DFT results

When a Cl atom (in Cl3Ti; bonded to Ti, and to 2 Hf of the surface) of the adsorbed product of the step TiCl3* → TiCl2* + Cl* (earlier: TiCl4 dissociates at its bond to Cl) on pristine monoclinic HfO2(-111) (coverage 0.76 per nm²) is calculated with r2SCAN+rVV10 (remark: the product may have lower forms), the bond length Cl-Ti is 2.98 Å, the shortest bond length Cl-Hf (to the surface) is 2.69 Å, the longest bond length Cl-Hf (to the surface) is 2.97 Å and the height above the adsorbate-free surface's top heavy atom is 0.9 Å.

We ran HSE06 hybrid DFT on Y substituting for Al next to Hf substituting for Al in α-Al2O3 (R-3c, No. 167) (charge 0, spin 1/2, about C3 symmetry, nucleus: Al with 6 O at 1.84 to 2.01 Å, 3.53 Å from the atom with the most spin, mean of 3 alike) (remark: the isotropic part lacks core polarization) and found that its principal ²⁷Al hyperfine value (smallest in size) is 2.48 MHz, its principal ²⁷Al hyperfine value (middle in size) is 2.57 MHz and its principal ²⁷Al hyperfine value (largest in size) is 4.03 MHz.